DFT results

| Formula | Space group | Case | Method | Remark | Result |
|---|---|---|---|---|---|
| SnCO₄ | P321 | - | HSE06@PBE | - | calculated band-gap energy 2.66 eV |
| ZnO | P4/nmm | - | rVV10 | doubtful | DOS within ~0.2 eV of EF 0.069 states/eV per atom |
| CoAuAl₆ | P6̄m2 | - | EAM (force field) | - | lowest ω_opt(Γ) (< 0 if imaginary) 14.98 cm-1 |
| Cd2SSe | P4/mmm | -1.6% uniaxial strain along [001] | MACE-MPA-0 (machine-learned potential) | without LO-TO splitting | top zone-centre optical mode 204 cm-1 |
| AsPS3 | C2/m | on the lattice of AsPSe3 | PBE+D3(BJ) | - | lowest ω_opt(Γ) (< 0 if imaginary) -155.7 cm-1 |
| CaCdCl₄ | - | free-standing 2D crystal | DFT-PBE | - | conduction band minimum below the vacuum level 4.03 eV |
| 2H-WSe₂ | - | biaxially strained by -3% in the (0001) plane, cell otherwise fixed | GFN1-xTB (tight binding) | - | elastic strain energy 23.10 meV atom⁻¹; mean in-plane stress (negative in compression) -6.935 GPa |
| Y₂Rh₂CoSn₅ | Cmc2₁ | - | DFT-PBE | - | maximum local spin moment 0.000 μB |